{"compound": "Mg₃S₂Se", "space_group": "P3m1", "system": "sulfur-site bromine (BrS) (site 2 of 2), 1-in-8 replacement", "method": "r2SCAN", "unit cell dimension a [Å]": 4.100, "c-axis lattice parameter [Å]": 10.04, "average bond length at the dopant site (4 nearest neighbors) [Å]": 2.871, "change in average atomic volume [%]": 2.643}
{"compound": "potassium silver oxide KAgO₂", "space_group": "Cmcm", "method": "r2SCAN", "unit cell dimension a [Å]": 4.146, "unit cell dimension b [Å]": 12.15, "c-axis lattice parameter [Å]": 5.920}
{"compound": "ordered Ge₀.₇₅Si₀.₂₅", "space_group": "P3m1", "method": "PBE", "unit cell dimension a [Å]": 4.005, "c-axis lattice parameter [Å]": 6.609}
{"compound": "W-Al compound W₃Al₅", "space_group": "Pmmm", "method": "r2SCAN", "unit cell dimension a [Å]": 3.511, "unit cell dimension b [Å]": 4.211, "c-axis lattice parameter [Å]": 8.131}